Simulation summary

Compound, Symmetry, System, Method, Remark, Result
reaction Zn(Me-amd)* → Zn* + Me-amd* on Rh(111), -, "Me-amd: N,N'-dimethylacetamidinate", optB88-vdW//rev-vdW-DF2, this method puts whole depositions too far uphill, reaction energy (each species adsorbed separately) -0.26 eV
one Br atom filling a monovacancy 4.6 Å beneath the Ru(101̄0) surface, -, -, rev-vdW-DF2, this method missed its lab check on pure metals, "substitution energy (Br taken from gaseous HBr minus ½ H2, Ru returned to solid Ru) 4.25 eV"
tungstenite (WS₂), "P6₃/mmc, hexagonal", Sc replacing W, G₀W₀@r2SCAN + r2SCAN+rVV10 relaxation energies, less sure for a partly filled d or f shell; a charge may not be stable; an unsure finite-size correction; a doubtful quasiparticle; not converged with the cell's size; not checked against measurements, transition level above valence band (-2/-3) 1.70 eV
"TiN (100), bare", -, "bis(cyclopentadienyl)ruthenium adsorbed on a full inhibitor layer of butylphosphonic acid (bound by BuPO3H2 → PC4H10O3* + ½ H2; 5.6 per nm²), A = 1.78 nm², P = 10 Pa", transition-state theory on rev-vdW-DF2//r2SCAN+rVV10, not checked against measurements; its electronic state is in doubt; with estimated vibrations, "log10 of the equilibrium fractional coverage by the intact molecule, ignoring reactions (250 °C) -9.5"
gas-phase abstraction Ir(EtCp)(cod) + CH3 → Ir(cyclo[CH2CH2CHCHCH2CHCHCH])(EtCp) + CH4, -, "cod: 1,5-cyclooctadiene", PBE0-D3(BJ)//ωB97X-D3(BJ), the same calculation in ωB97M-V missed its lab check on transition metals' reaction enthalpies, reaction enthalpy at 298 K -58.6 kJ/mol
"CF₃COOH adsorbate on an a-Si₂N₂O slab (areal densities in nm⁻²: NH₂ = 1.7, OH = 3.4, NH = 3.4)", -, "not dissociated, surface concentration 0.85E14 cm-2", rev-vdW-DF2//r2SCAN+rVV10, "not checked against measurements; one small patch, and a learned potential made the glass; the surface is metastable, as it has a lower form; at best metastable, as a reacted form is lower in r2SCAN+rVV10", adsorption energy (negative if bound) -0.92 eV
gas-phase reaction SiH3N(C(CH3)(NCH3))(CH3) → SiHN(C(CH3)(NCH3))(CH3) + H2, -, -, transition-state theory on CCSD(T)//PBE0-D3(BJ) with Lindemann falloff, the same calculation in ωB97M-V missed its lab check on main-group rates, "log10 of the rate constant in s⁻¹ (300 °C, in 100 Pa of N2) -8.6"
O vacancy with added 2 H near the interface of nitrided SiO2 on the polar faces of 4H-SiC, -, "0.9 Å into the amorphous SiO2 from interface 1, the Si face, (0001), of 4H-SiC against nitrided SiO2", DFT-HSE06, one site in one model, "net spin moment (charge state +1) 1 μB; largest Hirshfeld spin of one atom, on C (charge state +1) 0.65 μB"
polar orthorhombic ZrO₂, -, Pd interstitial, r2SCAN with HSE06 band edges, a lower state may be missing; less sure for a partly filled d or f shell; the host's gap may be too narrow, transition level above valence band (+2/+1) 2.49 eV; transition level below conduction band (+2/+1) 3.01 eV; transition level above valence band (+1/0) 2.82 eV; transition level below conduction band (+1/0) 2.68 eV
"dicobalt hexacarbonyl tert-butylacetylene adsorbed on Si(100)-(2×1), with one H on each dimer atom", -, "not dissociated, surface concentration 0.42E14 cm-2", rev-vdW-DF2//r2SCAN+rVV10, not checked against measurements, adsorption energy (negative if bound) -0.57 eV
gas-phase reaction HF + Si(OH)(OSiH3)3 → H2O + SiF(OSiH3)3, -, second reactant: a molecular model of a lone silanol; surface modeled: silica, r2SCAN-D4//ωB97X-D3(BJ), not checked against measurements, "activation enthalpy at 298 K (from separated reactants, singlet path) 51.7 kJ/mol"
aqueous [In(SO₃)(H₂O)₅]⁺ ion, -, "pentagonal bipyramidal, singlet, ligand bound by 2 O; ligand, in any protonation state: sulfite", ωB97M-V/SMD//B3LYP-D4 with no outer waters, -, lowest Wiberg bond order from In to the ligand's O 0.37; highest Wiberg bond order from In to the ligand's O 0.38; lowest Wiberg bond order from In to water 0.26; highest Wiberg bond order from In to water 0.30
IrFCl⁺ formation from gaseous IrFCl₂⁺ by neutral loss of Cl, -, -, ωB97M-V//ωB97X-D3(BJ), not checked against measurements; a ground state's spin is unsure, dissociation energy at 0 K 2.76 eV
GaVNi₂, "Fm3̄m, cubic", structure optimized with r2SCAN, DFT-PBEsol, the lattice has imaginary phonons at 295 K in one or more functionals, mean Fermi velocity 2.57 ×10⁵ m/s
displacement of 3 H₂O from aqueous [Al(H₂O)₆]³⁺ by one C₇H₃NO₄²⁻ ion to form [Al(C₇H₃NO₄)(H₂O)₃]⁺, -, "ligand, in any protonation state: dipicolinate", DLPNO-CCSD(T)/CBS//B3LYP-D4 plus ωB97M-V/SMD solvation with no outer waters, the same calculation in ωB97M-V/SMD missed its lab check; the method's mean absolute error on like measurements is 9.5 log units, log10 of the binding constant at 25 °C 29.2
the gas-phase ligand exchange ZrF4 + BH3 → ZrHF3 + BH2F, -, -, PBE0-D3(BJ)//ωB97X-D3(BJ), not checked against measurements, reaction enthalpy at 298 K 68.6 kJ/mol
Heusler ScCu2In, Fm-3m, -, DFT-r2SCAN, not checked against measurements, Fermi surface area summed over both spins 22.6 Å⁻²; mean Fermi velocity 6.83 ×10⁵ m/s; density of states at the Fermi level 0.375 states/(eV atom)
Fe, Im-3m, "in tension along [100], other stresses relaxed", RPBE, not checked against measurements; functionals differ widely for this metal, engineering tensile strain at the peak stress 17.5 %
gaseous GeCl3(OtBu), -, name: (tert-butoxy)trichlorogermane, ωB97M-V//ωB97X-D3(BJ), -, O 2p share of the orbital emptied by vertical ionization 56 %; C 2p share of the orbital emptied by vertical ionization 27 %; Cl 3p share of the orbital emptied by vertical ionization 8 %; H 1s share of the orbital emptied by vertical ionization 4 %; root-mean-square radius of the orbital emptied by vertical ionization 1.8 Å
bixbyite In₂O₃, -, "native O interstitial complexed with a native O interstitial, charge +1, spin 1/2, about C1 symmetry, nucleus: O with 1 O at 1.33 Å and 2 In at 2.23 to 2.28 Å, 1.33 Å from the atom with the most spin", PBEsol on HSE06 geometries, -, isotropic ¹⁷O hyperfine coupling a -12.2 MHz; axial ¹⁷O hyperfine coupling b (A∥ = a + 2b) -50.9 MHz; quadrupole coupling eQVzz/h of ¹⁷O -14.1 MHz; net spin on the atom (in its Voronoi cell) 0.299 electrons
an isolated pair of neutral F and Pb atoms, -, "lowest electronic state found, spin-unrestricted", scalar-relativistic r2SCAN, -, net number of unpaired spins (0.25 Å apart) 3; net number of unpaired spins (0.3 Å apart) 3; net number of unpaired spins (0.4 Å apart) 3; net number of unpaired spins (0.45 Å apart) 3; net number of unpaired spins (0.5 Å apart) 3; net number of unpaired spins (0.6 Å apart) 3
amorphous InGaZnO4, -, "Ga atom (bonded to 4 O; 3.75 Å from the defect) at an O vacancy holding one H (charge -1; as H on metal; the missing O was bonded to 3 In and 1 Ga; nearest metals Ga at 2.0 Å, Ga at 2.2 Å, In at 2.3 Å, In at 2.3 Å and In at 2.9 Å)", HSE06 on r2SCAN geometries, "such values missed their lab check; a learned potential made the glass; metals trap two of the electrons, and in HSE06 such forms are almost never as stable as charge +1; includes a lasting rearrangement of the glass", quadrupole coupling C_Q of ⁷¹Ga 15.6 MHz
gas-phase reaction [Mo(OEt)5]2 → 2 Mo(OEt)5, -, -, a collision-limit estimate on ωB97M-V//PBE0-D3(BJ), not checked against measurements; a ground state's spin is unsure, log10 of an upper bound on the high-pressure rate constant in s⁻¹ (200 °C) 6.5; log10 of an upper bound on the high-pressure rate constant in s⁻¹ (300 °C) 9.1; log10 of an upper bound on the high-pressure rate constant in s⁻¹ (400 °C) 10.9
β-ZrF4(100), -, "reaction ZrI4* → Zr vacancy + ZrI4(g) at a top Zr atom (originally bonded to 6 F), 1.54 nm² cell", rev-vdW-DF2//r2SCAN+rVV10, not checked against measurements, desorption energy of the etch product 0.84 eV
clean Mo(110), -, "surface Mo atom (bonded to 10 Mo, and to 2 C of the adsorbate; 0.1 Å above the adsorbate-free surface's top heavy atom) beside the adsorbed product of the step aniline → NHPh* + H* (aniline dissociates at a bond to H), coverage = 0.89/nm2", r2SCAN+rVV10, the product may have lower forms, shortest bond length Mo-Mo 2.70 Å; longest bond length Mo-Mo 3.19 Å; shortest bond length Mo-C (to the adsorbate) 2.25 Å; longest bond length Mo-C (to the adsorbate) 2.64 Å
zinc-blende BP, F-43m, "interstitial Mg, charge +2, no free-carrier scattering, 1e20 defects/cm³", r2SCAN + T-matrix and Boltzmann transport, this method missed its lab check on dopants that give free carriers, reduction of the lattice thermal conductivity at 300 K 49 %; added thermal resistivity at 300 K 2.0 m K/kW
dissociation of adsorbed SiF₂I₂ into adsorbed SiF₂I and adsorbed I on the Ru/Si-terminated (110) surface of CsCl-type RuSi, -, -, harmonic transition-state theory on r2SCAN+rVV10//rev-vdW-DF2, "the same calculation in rev-vdW-DF2 missed its lab check on barriers; an adsorbed state has a lower form, perhaps behind a barrier; it probably has a faster way to split", log10 of the forward rate constant in s⁻¹ (200 °C) 8.7; log10 of the forward rate constant in s⁻¹ (300 °C) 9.5; log10 of the forward rate constant in s⁻¹ (400 °C) 10.1
substitutional F at the O site in a-InGaZnO with In:Ga:Zn = 2:1:1, -, "in place of O that was bonded to Ga at 1.86 and 1.88 Å, Zn at 2.10 Å and In at 2.14 Å, Fermi energy at the conduction band edge, with respect to ½F₂ and ½O₂", DFT-HSE06, a learned potential made the glass; not checked against measurements; one site in one model, formation energy (charge +1) -0.08 eV
"Al₂O₃ (amorphous, 7.2 surface OH per nm²)", -, "surface O atom (bonded to 3 Al, and to Ti of the adsorbate; 2.2 Å below the adsorbate-free surface's top heavy atom) beside intact adsorbed Ti(OMe)4, coverage = 0.90/nm2", r2SCAN on r2SCAN+rVV10 geometries, "one small patch, and a learned potential made the glass; the surface is metastable, as it has a lower form", "Bader charge of O (ground state) -1.64 e; Bader charge of O (with the core hole, counting its charge) -0.95 e"
amorphous In-Ga-Zn oxide (In:Ga:Zn = 1:3:6), -, "Ga atom (bonded to 4 O at 1.79 to 1.89 Å), defect-free, quenched sample 3", r2SCAN with semicore states, such values missed their lab check; a learned potential made the glass, quadrupole coupling C_Q of ⁷¹Ga -17.3 MHz
Hf(OH)₂⁻ formation by electron attachment to gas-phase HfF(OH)₂ with loss of a neutral fluorine atom, -, -, B2GP-PLYP-D3(BJ)//ωB97X-D3(BJ), not checked against measurements, thermochemical threshold energy at 0 K 6.52 eV
L10 ZnPt, -, -, r2SCAN + Boltzmann transport, this method missed its lab check, "electron mean free path at 295 K, as ρλ over the phonon-limited resistivity (along a) 35.8 nm; electron mean free path at 295 K, as ρλ over the phonon-limited resistivity (along c) 32.8 nm; current-weighted electron mean free path at 295 K (along a) 38.0 nm; current-weighted electron mean free path at 295 K (along c) 35.7 nm"